Compound  System  Method  Remark  Result
gas-phase reaction ReO3(OtBu) → ReO3(OH) + Me2C=CH2  -  r²SCAN-D4//PBE0-D3(BJ)  not checked against measurements  ΔH(298 K) of reaction 91.5 kJ/mol
gas-phase addition of HI to MoOF4 to form Mo(OH)F4I  -  CCSD(T)//ωB97X-D3(BJ)  not checked against measurements  molar reaction enthalpy Δ_rH at T = 298 K 85.1 kJ/mol
gas-phase reaction AlH2(tBu) → AlH + isobutane  -  CCSD(T)//PBE0-D3(BJ)  not checked against measurements  ΔH(298 K) of reaction 83.0 kJ/mol
gas-phase reaction Ru(CH2CHCH2)2(cod) → Ru(cod) + CH2CHCH2CH2CHCH2  cod: 1,5-cyclooctadiene  CCSD(T)//PBE0-D3(BJ)  not checked against measurements  enthalpy change for the reaction at 298 K 297.7 kJ/mol
gas-phase reaction Cu(OMe) → CuH + HCHO  -  ωB97M-V//PBE0-D3(BJ)  not checked against measurements  ΔH(298 K) of reaction 67.5 kJ/mol; free energy change ΔG for the reaction at 298 K, 1 bar 29 kJ/mol; free energy change ΔG for the reaction at 500 K, 1 bar 3 kJ/mol; free energy change ΔG for the reaction at 700 K, 1 bar -24 kJ/mol
the gas-phase reaction AlMe2(nBu) → AlHMe2 + C4H8  C4H8: 1-butene  r²SCAN-D4//PBE0-D3(BJ)  not checked against measurements  ΔH(298 K) of reaction 121.1 kJ/mol
gas-phase reaction In(CH3)3 + HI → In(CH3)2I + CH4  -  CCSD(T)//ωB97X-D3(BJ)  -  molar reaction enthalpy Δ_rH at T = 298 K -184.8 kJ/mol
gas-phase ligand exchange Ru(EtCp)2 + AlH3 → RuH(EtCp) + AlH2(EtCp)  -  r²SCAN-D4//ωB97X-D3(BJ)  not checked against measurements  molar reaction enthalpy Δ_rH at T = 298 K 267.8 kJ/mol
gas-phase reaction BH2(OiPr) → BH3 + Me2CO  -  CCSD(T)//PBE0-D3(BJ)  not checked against measurements  ΔH(298 K) of reaction 205.2 kJ/mol
gas-phase reaction Hf(NEtMe)(OMe)3 → Hf(NHMe)(OMe)3 + C2H4  -  ωB97M-V//PBE0-D3(BJ)  not checked against measurements  ΔH(298 K) of reaction 83.9 kJ/mol; free energy change ΔG for the reaction at 298 K, 1 bar 34 kJ/mol; free energy change ΔG for the reaction at 500 K, 1 bar 0.0 kJ/mol; free energy change ΔG for the reaction at 700 K, 1 bar -34 kJ/mol
gas-phase abstraction Cu(iPr-amd) + CH3 → Cu(CH3CH(CH3)NC(CH2)NCH(CH3)CH3) + CH4  iPr-amd: N,N'-diisopropylacetamidinate  PBE0-D3(BJ)//ωB97X-D3(BJ)  the same calculation in ωB97M-V missed its lab check on transition metals' reaction enthalpies  molar reaction enthalpy Δ_rH at T = 298 K -38.1 kJ/mol
gas-phase reaction Al(CH3)2I → Al(CH3)I + CH3  -  r²SCAN-D4//PBE0-D3(BJ)  not checked against measurements  enthalpy change for the reaction at 298 K 313.2 kJ/mol
gas-phase reaction Ag(dmap) + H2O → Ag(OH) + Hdmap  dmap: 1-dimethylamino-2-propoxo  ωB97M-V//PBE0-D3(BJ)  not checked against measurements  ΔH(298 K) of reaction 36.6 kJ/mol; free energy change ΔG for the reaction at 298 K, 1 bar 29 kJ/mol; free energy change ΔG for the reaction at 500 K, 1 bar 24 kJ/mol; free energy change ΔG for the reaction at 700 K, 1 bar 20 kJ/mol
exchange reaction TiBr4(g) + Al(N(CH3)2)3(g) → Ti(N(CH3)2)Br3(g) + Al(N(CH3)2)2Br(g)  -  PW6B95-D3(BJ)//ωB97X-D3(BJ)  not checked against measurements  molar reaction enthalpy Δ_rH at T = 298 K -50.8 kJ/mol
the gas-phase reaction Al(CH3CH(CH2)CH3)2(EtCp) → Al(CH3CH(CH2)CH3)(EtCp) + CH3CH(CH2)CH3  -  r²SCAN-D4//PBE0-D3(BJ)  not checked against measurements  enthalpy change for the reaction at 298 K 281.6 kJ/mol
vapor-phase SiH2 insertion into a bond of Al(CH3)2Cl producing Al(SiH2Cl)(CH3)2  -  ωB97M-V//ωB97X-D3(BJ)  -  molar reaction enthalpy Δ_rH at T = 298 K -134.2 kJ/mol; reaction Gibbs free energy (T = 100 °C, p = 1 bar) -81.8 kJ/mol; reaction Gibbs free energy (T = 200 °C, p = 1 bar) -67.0 kJ/mol; reaction Gibbs free energy (T = 300 °C, p = 1 bar) -52.3 kJ/mol; reaction Gibbs free energy (T = 400 °C, p = 1 bar) -37.7 kJ/mol
gas-phase reaction IrCl(PF3)2 + NH3 → Ir(NH2)(PF3)2 + HCl  -  PBE0-D3(BJ)  not checked against measurements  ΔH(298 K) of reaction 54.9 kJ/mol; reaction entropy at 298 K and 1 bar -9 J/(mol K)
the gas-phase reaction CH3CH(OH)CH2NCH2 → CH3C(CH2)OH + CH2NH  -  PBE0-D3(BJ)  not checked against measurements  enthalpy change for the reaction at 298 K 71.7 kJ/mol; reaction entropy at 298 K and 1 bar 168 J/(mol K)
exchange reaction HfCl4(g) + Al(N(CH3)2)3(g) → Hf(N(CH3)2)Cl3(g) + Al(N(CH3)2)2Cl(g)  -  PW6B95-D3(BJ)//ωB97X-D3(BJ)  not checked against measurements  molar reaction enthalpy Δ_rH at T = 298 K -18.0 kJ/mol
the gas-phase addition MoOF4 + HCl → Mo(OH)ClF4  -  PBE0-D3(BJ)//ωB97X-D3(BJ)  not checked against measurements  molar reaction enthalpy Δ_rH at T = 298 K 52.8 kJ/mol
gas-phase reaction Ir(allyl)(chd) + H2 → IrH(chd) + propene  chd: 1,3-cyclohexadiene  ωB97M-V//PBE0-D3(BJ)  not checked against measurements  ΔH(298 K) of reaction 100.7 kJ/mol; free energy change ΔG for the reaction at 298 K, 1 bar 81 kJ/mol; free energy change ΔG for the reaction at 500 K, 1 bar 66 kJ/mol; free energy change ΔG for the reaction at 700 K, 1 bar 53 kJ/mol
gas-phase reaction BMe2(OiPr) → BHMe2 + Me2CO  -  PBE0-D3(BJ)  not checked against measurements  ΔH(298 K) of reaction 195.7 kJ/mol; reaction entropy at 298 K and 1 bar 183 J/(mol K)
gas-phase reaction MoOCl4 + Si(OH)(OSiH3)3 → Mo(OSi(OSiH3)3)(OH)Cl4  second reactant: a molecular model of a lone silanol; surface modeled: silica  r²SCAN-D4//ωB97X-D3(BJ)  not checked against measurements  molar reaction enthalpy Δ_rH at T = 298 K 2.8 kJ/mol
the gas-phase reaction Zr(OMe)4 + H2S → Zr(OMe)3(SH) + MeOH  -  PBE0-D3(BJ)  not checked against measurements  ΔH(298 K) of reaction 29.0 kJ/mol; reaction entropy at 298 K and 1 bar 26 J/(mol K)
gas-phase reaction AlF2I → AlFI + F  -  rev-vdW-DF2//PBE0-D3(BJ)  not checked against measurements  enthalpy change for the reaction at 298 K 633.2 kJ/mol
gas-phase reaction Cu(dmap)2 + NH3 → Cu(NH2)(dmap) + Hdmap  dmap: 1-dimethylamino-2-propoxo  ωB97M-V//PBE0-D3(BJ)  not checked against measurements  ΔH(298 K) of reaction 109.8 kJ/mol; free energy change ΔG for the reaction at 298 K, 1 bar 89 kJ/mol; free energy change ΔG for the reaction at 500 K, 1 bar 74 kJ/mol; free energy change ΔG for the reaction at 700 K, 1 bar 59 kJ/mol
gas-phase reaction Ir(allyl)(CO)2 + H2 → IrH(CO)2 + propene  -  PBE0-D3(BJ)  not checked against measurements  ΔH(298 K) of reaction 125.4 kJ/mol; reaction entropy at 298 K and 1 bar 74 J/(mol K)
gas-phase reaction Ru(tmm)(CO)2 + C6H5OH → RuH(OC6H5)(tmm)(CO)2  second reactant: a molecular model of a phenolic hydroxyl; surface modeled: an oxidised carbon mask, or a resist; tmm: trimethylenemethane  ωB97M-V//ωB97X-D3(BJ) (ωB97X-V for some structures)  not checked against measurements; a species has a lower, rearranged form; a species is a high-lying triplet, not what would really form  molar reaction enthalpy Δ_rH at T = 298 K 157.6 kJ/mol; reaction Gibbs free energy (T = 100 °C, p = 1 bar) 211.9 kJ/mol; reaction Gibbs free energy (T = 200 °C, p = 1 bar) 227.5 kJ/mol; reaction Gibbs free energy (T = 300 °C, p = 1 bar) 243.0 kJ/mol; reaction Gibbs free energy (T = 400 °C, p = 1 bar) 258.3 kJ/mol
gas-phase reaction MoOBr4 → MoOBr3 + Br  -  RPBE//PBE0-D3(BJ)  not checked against measurements  enthalpy change for the reaction at 298 K 137.9 kJ/mol
gas-phase protolysis RhCp(CO)2 + HCOOH → Rh(HCOO)(CO)2 + CpH  -  r²SCAN-D4//ωB97X-D3(BJ)  the same calculation in ωB97M-V missed its lab check on transition metals' reaction enthalpies  molar reaction enthalpy Δ_rH at T = 298 K 62.5 kJ/mol
the gas-phase reaction Mo(OMe)4 → MoH(OMe)3 + HCHO  -  r²SCAN-D4//PBE0-D3(BJ)  not checked against measurements; a ground state's spin is unsure  ΔH(298 K) of reaction 151.8 kJ/mol
gas-phase reaction YCp3 + NH3 → YCp2(NH2) + CpH  -  CCSD(T)//PBE0-D3(BJ)  not checked against measurements  ΔH(298 K) of reaction 86.0 kJ/mol